Simulation summary

[HSE06 (relaxed in HSE06)] substitutional N at the O site in a-InGaZnO with In:Ga:Zn = 3:1:1, In–O bond distances of 2.06, 2.06 and 2.17 Å at this oxygen site before the defect is introduced (remark: a learned potential made the glass; not checked against measurements, and a related check on crystals missed; one site in one model): effective correlation energy U_eff = 0.11 eV